Calculated properties

crystal & symmetry & case & method & remark & result \\
\hline
N substituting for O near the interface of Al$_2$O$_3$ on GaN(0001) & - & 1.1 Å into the amorphous Al2O3 from interface 1, the Ga face, (0001), of GaN against Al2O3, at a site bonded to 2 Al + 1 Ga, Fermi level at the VBM of GaN, against N2 molecules and O2 molecules & HSE06 & one site in one model; includes a wider rearrangement of the stack; not converged with the cell's size; not checked against measurements & ΔE$_f$, charge state +5 5.04 eV; ΔE$_f$, charge state +3 4.25 eV \\
(CH$_3$)$_3$CN on Si-terminated tetragonal MoSi$_2$(112) with 7.3 preadsorbed N atoms per nm² & - & in-plane cell area 1.24 nm² & r2SCAN+rVV10//rev-vdW-DF2 & the same calculation in rev-vdW-DF2 missed its lab check on clean surfaces; the surface itself rearranges; an adsorbed state may be short-lived; the layer has a lower arrangement that the search missed; may include a further rebuilding of the surface & reaction energy to form it from the gases CH$_4$, NH$_3$ and H$_2$ 2.00 eV \\
CH$_3$CHI* on Ru(0001) bearing 1.9 pre-adsorbed 1,3-cyclohexadiene (chd) molecules per nm² & - & 1.59 nm² cell, chd: 1,3-cyclohexadiene & optB88-vdW//rev-vdW-DF2 & the same calculation in rev-vdW-DF2 missed its lab check on clean surfaces; an adsorbed state may be short-lived & reaction energy to form it from the gases CH$_4$, HI and H$_2$ 1.95 eV \\
H interstitial near the HfO$_2$/GaN(0001) interface & - & 0.1 Å into the GaN from interface 2, the N face, (000-1), of GaN against HfO2, bonded to 1 N at charge +1, bonded to 2 Hf at charge -1, Fermi level at the VBM of GaN, against H2 molecules & HISS & one site in one model; not checked against measurements & ΔE$_f$, charge state +1 -3.21 eV; ΔE$_f$, charge state -1 3.52 eV \\
Mo3Al & Pm-3n & neutral Mo vacancy & RPBE on r2SCAN geometries & not checked against measurements & defect formation energy with the Mo chemical potential set to bulk Mo 3.05 eV \\
Ti(N(CH3)2)3Cp adsorbed on Si-terminated C54-TiSi2(111) precovered with 8.8 Cl per nm² & - & 1.82 nm² cell & rev-vdW-DF2 & this method missed its lab check on clean surfaces; may include a further rebuilding of the surface & formation energy relative to gas-phase Ti(N(CH$_3$)$_2$)3Cp -0.77 eV \\
SiI$_2$OC(CH$_3$)(CHC(CH$_3$)(O)) adsorbed on Co/Si-terminated CoSi$_2$(110) & - & - & rev-vdW-DF2 & this method missed its lab check & formation energy against CH$_4$(g), H$_2$O(g), SiH$_4$(g), HI(g) and H$_2$(g) 0.76 eV \\
CH$_3$CH$_2$O on EtCp-precovered Rh(111) (1.9 EtCp/nm²) & - & in-plane cell area 1.57 nm² & r2SCAN+rVV10//rev-vdW-DF2 & the same calculation in rev-vdW-DF2 missed its lab check on clean surfaces; the slab's lower magnetic state isn't used & reaction energy to form it from the gases CH$_4$, H$_2$O and H$_2$ 1.51 eV \\
SiH$_2$Cl/Mo$_3$Si(110) (Si termination, PF$_3$ precoverage 3.7 nm⁻²) & - & in-plane cell area 1.35 nm² & rev-vdW-DF2 & this method missed its lab check on clean surfaces & reaction energy to form it from the gases SiH$_4$, HCl and H$_2$ -1.60 eV; shift in adsorption energy vs. the clean surface (positive if weaker) 0.39 eV \\
F at an interstitial site in amorphous In-Zn oxide (In:Zn = 2:1 at. ratio) & - & site where it relaxes to a fluoride ion in the -1 charge state, d(F–Zn) = 2.07 Å, d(F–In) = 2.18, 2.47 Å, E$_F$ = E$_C$, μ_F = ½E(F$_2$) & HISS & a learned potential made the glass; not checked against measurements; one site in one model & ΔE$_f$ (charge -1) -3.76 eV \\
CH$_3$O on Ir(111) with 9.7 preadsorbed O atoms per nm² & - & in-plane cell area 1.03 nm² & optB88-vdW//rev-vdW-DF2 & the same calculation in rev-vdW-DF2 missed its lab check on clean surfaces; the layer rearranges into a higher form than its reference, and a lower one may exist; the search may have missed a lower arrangement of the layer & reaction energy to form it from the gases CH$_4$, H$_2$O and H$_2$ 1.54 eV; shift in adsorption energy vs. the clean surface (positive if weaker) 0.48 eV \\
atomic H adsorbed on Al/Ni-terminated NiAl(110) precovered with 4.3 N(CH3)2 per nm² & - & 0.94 nm² cell & optB88-vdW//rev-vdW-DF2 & the same calculation in rev-vdW-DF2 missed its lab check on clean surfaces & formation energy with H$_2$(g) as the reference state -0.36 eV; shift in adsorption energy vs. the clean surface (positive if weaker) -0.11 eV \\
SiH$_2$I adsorbed on a PtSi(011) slab (axes b < a < c), Si-terminated and precovered with 17.7 Pt per nm² & - & in-plane cell area 1.58 nm² & r2SCAN+rVV10//rev-vdW-DF2 & the same calculation in rev-vdW-DF2 missed its lab check on clean surfaces; the surface itself rearranges; an adsorbed state may be short-lived & reaction energy to form it from the gases SiH$_4$, HI and H$_2$ -2.61 eV; shift in adsorption energy vs. the clean surface (positive if weaker) -0.62 eV \\
CH on Si-precovered (13.4 nm⁻²) Ni-terminated δ-Ni$_2$Si(100), b<a<c & - & in-plane cell area 1.05 nm² & RPBE//rev-vdW-DF2 & the same calculation in rev-vdW-DF2 missed its lab check on clean surfaces & formation energy ΔE$_f$ with respect to gaseous CH$_4$ and H$_2$ 1.07 eV; shift in adsorption energy vs. the clean surface (positive if weaker) -0.92 eV \\
substitutional In on the Si site near the a-SiO$_2$/a-InGaZnO$_4$ interface, model 2 & - & 0.3 Å into the amorphous SiO2 from interface 1, at a site bonded to 4 O, Fermi level at the VBM of amorphous InGaZnO4, against tetragonal In and Si & r2SCAN & one site in one model; includes a wider rearrangement of the stack; not converged with the cell's size; not checked against measurements & ΔE$_f$, charge state +1 6.67 eV \\
atomic H adsorbate on Si-terminated NbSi$_2$(10$\bar{1}$2) with a preadsorbed H density of 11.7 per nm² & - & in-plane cell area 1.53 nm² & optB88-vdW//rev-vdW-DF2 & the same calculation in rev-vdW-DF2 missed its lab check on clean surfaces & formation energy with H$_2$(g) as the reference state 0.06 eV; shift in adsorption energy vs. the clean surface (positive if weaker) 0.49 eV \\
N on O's site near the interface of amorphous Al2O3 on amorphous InGaZn4O7 & - & 0.3 Å into the amorphous Al2O3 from interface 1, at a site bonded to 1 Al + 1 Ga + 2 Zn, Fermi level at the VBM of amorphous InGaZn4O7, against N2 molecules and O2 molecules & HISS & one site in one model; not checked against measurements & ΔE$_f$, charge state -1 6.69 eV \\
Si vacancy near the relaxed Si$_{0.5}$Ge$_{0.5}$(001)/SiO$_2$ interface & - & Si$_{0.5}$Ge$_{0.5}$ side, 8.9 Å from interface 2, Ge_2Si_2 site, E$_F$ at Si$_{0.5}$Ge$_{0.5}$ VBM, Si chemical potential from Si & HSE06 & one site in one model; not converged with the cell's size; not checked against measurements & ΔE$_f$, charge state -1 4.08 eV \\
gallium interstitial close to the amorphous Al$_2$O$_3$/amorphous InGa$_3$Zn$_2$O$_8$ interface & - & 2.3 Å into the amorphous InGa3Zn2O8 from interface 1, bonded to 4 O at charge +3, Fermi level at the VBM of amorphous InGa3Zn2O8, against α-Ga & HISS & one site in one model; includes a wider rearrangement of the stack; not converged with the cell's size; an unsure charge correction; a hybrid's energy for a metal is a doubtful reference; not checked against measurements & ΔE$_f$, charge state +3 -11.04 eV \\
Zr(N(CH3)2) adsorbed on Al-terminated D023-ZrAl3(110) & - & - & r2SCAN+rVV10//rev-vdW-DF2 & the same calculation in rev-vdW-DF2 missed its lab check & formation energy (reference phases: Zr(s), CH$_4$(g), NH$_3$(g), H$_2$(g)) 0.93 eV \\